{"compound": "In at the Mo(110)/TaN(0001) coincidence interface with Ta-terminated WC-type TaN", "system": "one solute atom per 1.05 nm², matched at 15:14 surface cells, rotated by 0.4°, TaN strained by 1.4% and -0.7%", "method": "RPBE", "remark": "not checked against measurements; an idealized interface, with no sites tried inside the TaN", "ΔE_seg for the most stable segregation site, bulk Mo substitutional reference (negative = attractive) [eV]": -0.34}
{"compound": "Ir(acac)(CO)2 adsorbed on Ir(211) precovered with 1.6 acac per nm²", "system": "1.82 nm² cell, acac: acetylacetonate", "method": "r2SCAN+rVV10//rev-vdW-DF2", "remark": "the same calculation in rev-vdW-DF2 missed its lab check on clean surfaces; the layer rearranges into a higher form than its reference, and a lower one may exist; the layer has a lower arrangement that the search missed; the search may have missed a lower arrangement of the layer", "chemisorption or physisorption energy (negative if bound) [eV]": -4.08, "ΔΔE_ads vs. clean surface (positive = weaker binding) [eV]": 1.02}
{"compound": "Al", "space_group": "Fm-3m", "system": "Mn-Ti pair (Mn on Al's site and Ti on Al's site), 108-site supercell, 4.91 Å apart, on lattice sites 4.88 Å apart, sharing 2 host neighbours, antiparallel moments", "method": "RPBE on rescaled r2SCAN geometries", "remark": "the same calculation in r2SCAN missed its lab check on indium's pairs in Cu and Ag; may not be converged with the k-mesh", "E_b (positive if bound) [eV]": 0.049}
{"compound": "polar orthorhombic Hf0.75Zr0.25O2 (space group 29) with cation-site Sc at 12.5% and compensating O vacancies on 3.12% of the O sublattice", "system": "stress-free, one quasi-random Hf21Zr7Sc4O62 cell, uniform polarization reversal through the tetragonal structure", "method": "HSE06 on r2SCAN+rVV10 geometries", "remark": "not checked against measurements", "barrier height for polarization switching [meV per formula unit]": 27.7}